Computed values

W4MnSi2 [P21/m]; DFT-r2SCAN; formation energy from the elements: -0.12 eV per atom
NbV2Mn6 [Fmmm]; DFT-r2SCAN; formation energy from the elements: -0.08 eV per atom
PdIn2SiSe6 [P1]; r2SCAN+rVV10; formation energy from the elements: -0.53 eV per atom
Lu2MgTaO5N [Pc]; r2SCANh; formation energy from the elements: -3.15 eV per atom
Ba2Cu2Se3 [Pnma]; DFT-r2SCAN; formation energy from the elements: -1.37 eV per atom
NiP [Pbca]; r2SCAN+rVV10; formation energy from the elements: -0.48 eV per atom
MgGaAsPo [R3m]; DFT-r2SCAN; formation energy from the elements: -0.45 eV per atom
ScNbF7 [Fmmm]; r2SCAN+rVV10; formation energy from the elements: -3.68 eV per atom